Task: estimate the DFT-PBEsol result for the (001) surface of Ti2VSi6 (C222) (19.4 Å film).
Answer: surface formation energy 2.06 J/m2

Q: What does hybrid DFT (HSE06) give for the (11-20) facet of RbLi2SbBr6 (R-3, rhombohedral) (10.3 Å thick film) (remark: doubtful: it includes the strain energy of another functional's geometry)?
A: The surface formation energy is 0.12 J/m2.

Task: estimate the SOGGA result for the (11-20) facet of Ba2NiCu (R3m, rhombohedral) (6.4 Å thick film) (remark: doubtful: it includes the strain energy of another functional's geometry).
Answer: surface formation energy 0.59 J/m2

Q: What does DFT-PBEsol give for the (100) facet of FrNa2AsS4 (I-42m, tetragonal) (10.8 Å thick film)?
A: The surface formation energy is 0.26 J/m2.

Q: What does MACE-MPA-0 (machine-learned potential) give for the (101) facet of TiRh5Ga4 (P4/mmm, tetragonal) (11.5 Å thick film)?
A: The surface formation energy is 1.86 J/m2.

Task: estimate the DFT (r2SCAN) result for the (10-10) facet of Mg3Y3Pt2Al (P-62m, hexagonal) (19.3 Å thick film).
Answer: surface formation energy 1.25 J/m2

Q: What does DFT-PBEsol give for the (001) facet of ScPdGa (Pnma, orthorhombic) (11.2 Å thick film)?
A: The surface formation energy is 1.96 J/m2.

Task: estimate the hybrid DFT (HSE06) result for the (101) facet of Hf5MoRu4 (P4/mmm, tetragonal) (12.6 Å thick film) (remark: doubtful: it includes the strain energy of another functional's geometry).
Answer: surface formation energy 2.92 J/m2

Task: estimate the DFT (r2SCAN) result for the (10-10) facet of Ca3Pt2In3 (P-62m, hexagonal) (19.1 Å thick film).
Answer: surface formation energy 0.92 J/m2

Q: What does BEEF-vdW give for the (110) facet of Hf2RuRh (Fm-3m, cubic) (9.1 Å thick film) (remark: doubtful: it includes the strain energy of another functional's geometry)?
A: The surface formation energy is 1.85 J/m2.

Task: estimate the BLYP result for the (11-20) facet of Sr2RhZn (R3m, rhombohedral) (8.6 Å thick film) (remark: doubtful: it includes the strain energy of another functional's geometry).
Answer: surface formation energy 0.62 J/m2

Q: What does PET-OMat-S (machine-learned potential) give for the (001) facet of Y3Te2S2 (C2/m, monoclinic) (14.4 Å thick film)?
A: The surface formation energy is 0.29 J/m2.

Task: estimate the PET-OMat-S (machine-learned potential) result for the (010) facet of In2PSb (Cm, monoclinic) (4.4 Å thick film).
Answer: surface formation energy 0.34 J/m2

Task: estimate the WC result for the (100) surface of Cd2Zn3S3Se2 (Imm2) (4.0 Å film) (remark: doubtful: it includes the strain energy of another functional's geometry).
Answer: surface formation energy 0.43 J/m2

Task: estimate the DFT-PBEsol result for the (11-20) facet of MgTi3O6 (R-3, rhombohedral) (10.3 Å thick film).
Answer: surface formation energy 1.34 J/m2

Q: What does SevenNet-l3i5 (machine-learned potential) give for the (010) facet of HfZr3Nb (P-1, triclinic) (7.0 Å thick film)?
A: The surface formation energy is 0.82 J/m2.

Task: estimate the hybrid DFT (HSE06) result for the (001) surface of BaPtAl2 (Cmcm) (14.6 Å film) (remark: doubtful: it includes the strain energy of another functional's geometry).
Answer: surface formation energy 0.99 J/m2

Task: estimate the PET-MAD-S 1.6 (machine-learned potential) result for the (110) surface of Ta2Ru3 (I4/mmm) (6.7 Å film).
Answer: surface formation energy 2.76 J/m2

Task: estimate the SOGGA result for the (10-10) facet of Pd2NiTe6 (P-31m, trigonal) (17.9 Å thick film) (remark: doubtful: it includes the strain energy of another functional's geometry).
Answer: surface formation energy 0.73 J/m2

Q: What does mBEEF give for the (001) surface of Pd4P (I41/a) (11.1 Å film) (remark: doubtful: it includes the strain energy of another functional's geometry)?
A: The surface formation energy is 1.33 J/m2.

Task: estimate the DFT-PBEsol result for the (0001) surface of corundum-type In2O3 (R-3c) (9.7 Å film).
Answer: surface formation energy 1.20 J/m2

Q: What does DFT-PBEsol give for the (110) facet of Nb2Ni2GeSi (Pmc2_1, orthorhombic) (9.8 Å thick film)?
A: The surface formation energy is 2.85 J/m2.

Task: estimate the hybrid DFT (HSE06) result for the (010) facet of LaIrIn2 (Cmcm, orthorhombic) (10.2 Å thick film) (remark: doubtful: it includes the strain energy of another functional's geometry).
Answer: surface formation energy 0.94 J/m2

Task: estimate the DFT (LDA) result for the (101) facet of Cs2VCl4Br2 (I4/mmm, tetragonal) (11.9 Å thick film) (remark: doubtful: it includes the strain energy of another functional's geometry).
Answer: surface formation energy 0.13 J/m2